compound & symmetry & method & quadrupole coupling size (Ni) [MHz] & highest NQR line (Ni) [MHz] \\
\hline
MgNi2Ga3 & Cmcm & DFT (r2SCAN) & 7.26 & 3.90 \\